r2SCAN meta-GGA predicts that the (001) surface plane of KCo2N2 (No. 140) has a surface energy of 0.39 J/m^2.